Computed values

crystal & system & theory & remark & result \\
\hline
gas-phase reaction LaCl2Br → LaCl2 + Br & - & ωB97M(2)//PBE0-D3(BJ) & not checked against measurements & ΔH_diss(298 K) of the bond 452.6 kJ/mol \\
a-Al2O3 (7.2 OH/nm²) & inhibitor layer of iodoethane (bound by EtI + H* → C2H5* + HI), 1.11 nm² surface unit cell & rev-vdW-DF2//r²SCAN+rVV10 & r2SCAN+rVV10 missed its lab check on layers' densities and losses; one patch of a glass that a learned potential made; the slab has a lower form & differential reaction energy per molecule between coverages of 0 and 0.9 nm⁻² 0.22 eV; differential reaction energy per molecule between coverages of 0.9 and 1.8 nm⁻² 0.32 eV; differential reaction energy per molecule between coverages of 1.8 and 2.7 nm⁻² 0.27 eV; differential reaction energy per molecule between coverages of 2.7 and 3.6 nm⁻² 0.32 eV \\